{"compound": "Ag4Sb3AsSe4", "space_group": "Pm", "method": "WC", "calculated bandgap [eV]": 0.00}